DFT results

ZrPtZn3 (P21/m)
functional: r2SCAN
elastic constant (C11): 165 GPa
elastic constant (C12): 120 GPa
elastic constant (C13): 91.8 GPa
elastic constant (C22): 208 GPa
elastic constant (C23): 98.1 GPa
elastic constant (C33): 242 GPa

CuO6Pd3 (Cmmm, #65)
functional: r2SCAN+U
mean Bader basin volume (Cu): 9.6 Å³
mean Bader basin volume (Pd): 12.6 Å³
mean Bader basin volume (O): 10.3 Å³

BaS2Sn (Pnma, #62)
functional: r2SCAN+rVV10
calculated band gap: 1.5 eV
lab value: BaS2Sn (monoclinic, P21/c): band gap = 2.4 eV

Sb2SeY3 (Immm, #71)
functional: r2SCAN+rVV10
field gradient Vzz (Sb): -0.78 ×10²¹ V/m²
field gradient's asymmetry (Sb): 0.45
quadrupole coupling size (Sb): 10.3 MHz
highest NQR line (Sb): 2.97 MHz
field gradient Vzz (Se): -1.86 ×10²¹ V/m²
field gradient's asymmetry (Se): 0.70

CaCoO7P2 (P-1, #2)
functional: r2SCAN+U
elastic constant (C24): 1.6 GPa
elastic constant (C25): 6.4 GPa
elastic constant (C26): -17.6 GPa
elastic constant (C34): 2.7 GPa
elastic constant (C35): -5.5 GPa
elastic constant (C36): 1.0 GPa

Fe2GeTa (Fm-3m, #225)
functional: r2SCAN
states at the Fermi level: 0.26 per eV per atom

CrGaO6V2 (R3, #146)
functional: r2SCAN+U shifted to the HSE06 gap
refractive index at 589 nm (across c): 2.32
refractive index at 589 nm (along c): 2.27

Mn(C4H4N2)2(SeCN)2 (C2/m, #12)
functional: r2SCAN+rVV10 shifted to the HSE06 gap
calculated onset above band gap: 0.02 eV
onset of direct absorption at 10 per μm: 3.66 eV
direct absorption at 589 nm: 0.00 per μm
efficiency of an ideal solar cell 0.5 μm thick by direct absorption: 10.3 %

O3PtSe (P21/m, #11)
functional: r2SCAN+rVV10 shifted to the HSE06 gap
refractive index at long wavelengths: 2.21
electronic permittivity: 4.87
refractive index at 589 nm: 2.29
birefringence at long wavelengths: 0.247
birefringence at 589 nm: 0.286
Abbe number: 19

Ag3CuHf2 (P4mm, #99)
functional: r2SCAN
permittivity at 633 nm (ε1): 4.2
permittivity at 633 nm (ε2): 24

Rh5Zn3 (Cmmm, #65)
functional: r2SCAN
colour CIELAB (L*): 86
colour CIELAB (a*): 0.00
colour CIELAB (b*): 6
colour CIELAB (C*): 6

Y6As2PS3 (C2/m)
functional: r2SCAN
band centre from the Fermi level (filled shells, P 3p): -3.45 eV
electrons per atom (filled shells, S 3p): 4.7
band centre from the Fermi level (filled shells, S 3p): -5.26 eV

FeAl6Ge2 (P-62m)
functional: r2SCAN
elastic constant (C11): 179 GPa
elastic constant (C12): 78.9 GPa
elastic constant (C13): 41.7 GPa
elastic constant (C33): 161 GPa
elastic constant (C44): 51.4 GPa

GaPd2Pt6 (P42/mnm, #136)
functional: r2SCAN
electrons per atom (filled shells, Pd 4d): 9.2
band centre from the Fermi level (filled shells, Pd 4d): -2.99 eV
electrons per atom (filled shells, Pt 5d): 8.9
band centre from the Fermi level (filled shells, Pt 5d): -3.29 eV
electrons per atom (filled shells, Ga 4s): 1.1
band centre from the Fermi level (filled shells, Ga 4s): -7.67 eV

Pr2US5 (Pnma)
functional: r2SCAN
net moment without 4f moments: 2 μB per formula unit
magnetisation without 4f moments: 0.13 T

AsBa2GaPt6 (R-3m, #166)
functional: r2SCAN
states at Fermi level with spin-orbit coupling: 0.44 per eV per atom

KO12P3Zn4 (Pccn, #56)
functional: r2SCAN shifted to the HSE06 gap
refractive index at long wavelengths: 1.59
electronic permittivity: 2.54
refractive index at 589 nm: 1.61
birefringence at long wavelengths: 0.013
birefringence at 589 nm: 0.014
Abbe number: 69

AgCuGa2 (R3m, #160)
functional: r2SCAN
resistivity times mean free path along worst axis: 10.3 ×10⁻¹⁶ Ω m²

NaBaSeF (P4/nmm)
functional: r2SCAN+rVV10
energy above hull: 35 meV/atom
cohesive energy: 4.39 eV/atom
density: 4.50 g/cm³

YFe2AlC (Cmcm)
functional: r2SCAN
largest spin moment within a sphere: 1.96 μB
best other order less best altermagnet: -159 meV per magnetic atom

In4O7Rb2 (P-31m, #162)
functional: r2SCAN
mean Bader basin volume (Rb): 23.1 Å³
mean Bader basin volume (In): 13.0 Å³
mean Bader basin volume (O): 15.0 Å³

Eu2Cd2As3 (C2/m)
functional: r2SCAN+rVV10
plasma frequency: 0.87 eV
rms Fermi velocity: 2.40 ×10⁵ m/s
resistivity times mean free path: 167 ×10⁻¹⁶ Ω m²
lowest plasma frequency: 0.55 eV
highest plasma frequency: 1.00 eV
resistivity times mean free path along best axis: 123 ×10⁻¹⁶ Ω m²

In3Mg3Rh (P63/mmc, #194)
functional: r2SCAN
unscreened plasma energy of free electrons: 5.07 eV
least unscreened plasma energy over polarisations: 4.68 eV
lowest plasmon: 12.05 eV
plasmonic quality −ε1/ε2 at 633 nm: 0.49
sunlight absorbed by an opaque piece: 30 %
daylight through a 10 nm film: 19 %

Pd4BiSb (C2/m)
functional: r2SCAN
plasma frequency: 6.13 eV
rms Fermi velocity: 8.26 ×10⁵ m/s
resistivity times mean free path: 11.2 ×10⁻¹⁶ Ω m²
lowest plasma frequency: 5.87 eV
highest plasma frequency: 6.47 eV
resistivity times mean free path along best axis: 9.96 ×10⁻¹⁶ Ω m²